DFT results

Crystal  Space group  System  Functional  Remark  Near-Fermi-level density of states (DOS, window half-width ≈ 0.4 eV) [states/eV per atom]
Sr-Pd-Ga compound SrPd2Ga  R-3m  neutral vacant Sr site (16-fold site), 48-atom host supercell  DFT (LDA)  -  0.404
TiMoSi2C4  P3m1  neutral C antisite on the Si site (site 2 of 2), 32-atom host supercell  vdW-DF3-opt1  -  0.371
titanium gallium nitride Ti2GaN  P6_3/mmc  Mo at the Ti position, 1 out of 16  DFT-PBEsol  -  0.435
nickel gold tin antimonide NiAuSnSb  P3m1  -  WC  -  0.463
Ta-Pd compound TaPd2  Immm  Ti at the Pd position, 1 out of 18  DFT-PBEsol  -  0.671
1T-SiTe2  P-3m1  Ni at the Si position, 1 out of 9  r²SCAN+rVV10  doubtful  0.331
barium scandium tantalum oxide Ba3Sc2TaO9  P-3m1  neutral Ta interstitial, 30-atom host supercell  HSE03  -  0.065
lanthanum zinc carbide LaZnC  C2/m  Au at the Zn position, 1 out of 8  SCAN+rVV10  -  0.655